{"compound": "InGa2AlP4", "space_group": "I-4, #82", "system": "Sn-for-Al substitution, on 1 of 5 sublattice sites", "method": "DFT (r2SCAN)", "ΔE_sub [eV]": 2.6}